Calculated properties

tetragonal BaTiO3 (P4mm), (210) surface / r2SCAN / surface energy: 1.0 J/m2